Ag2C2N2TeS (Pmn21) by HSE06 hybrid DFT (remark: doubtful: it includes the strain energy of another functional's geometry) → mixing energy relative to AgCNS and AgCNTe in the Pnnm structure 12.71 meV/atom